At the r2SCAN meta-GGA level, CdRuPdIn (F-43m) shows a V/N of 16.6 A^3/atom.

At the DFT (PBEsol) level, ordered MgSe0.25Te0.75 (#121) (+1.6% biaxial strain in the (001) plane) shows a frequency of the lowest Γ-point optical mode (negative values denote imaginary frequencies) of 57.12 cm-1, a one-third of the trace of the high-frequency dielectric tensor of 5.449, a mean long-wavelength refractive index of 2.334 and a birefringence (n_e − n_o) of -0.006.

According to rVV10, NiSe (#166) (on the lattice of NiTe) has a frequency of the lowest Γ-point optical mode (negative values denote imaginary frequencies) of 80.79 cm-1.

At the DFT (PBEsol) level, CaZnAsF (#129) (remark: without LO-TO splitting) shows a highest optical phonon frequency at Γ of 308 cm-1.